Simulation summary

ordered Zn0.25Cd0.75S in P-43m; PBEsol; formation energy referenced to the F-43m phases of CdS and ZnS: 9.808 meV atom⁻¹